Simulation summary

| Formula | Case | Method | Remark | ¹⁷O C_Q [MHz] |
|---|---|---|---|---|
| a-InGaZnO4 model prepared by cooling at 270 K/ps | O atom (bonded to 1 In and 3 Zn; 3.78 Å from the defect) at an O vacancy (charge 0; the missing O was bonded to 2 In and 2 Zn; nearest metals Zn at 1.5 Å, Zn at 1.9 Å, In at 1.9 Å, In at 2.4 Å and Ga at 3.5 Å) | HSE06 on r²SCAN geometries | such values missed their lab check; a learned potential made the glass | 2.62 |